Simulation summary

Compound, Symmetry, Case, Theory, Remark, Surface energy σ [J m⁻²]
(010) In₅AsSb₄ surface, Cm, 6.8 Å thin film, r2SCAN+D3(BJ)-ATM, doubtful: it includes the strain energy of another functional's geometry, 0.6
(100) Ag₂AlBO₄ surface, I4̄, 4.8 Å thin film, MACE-MPA-0 (machine-learned potential), -, 0.9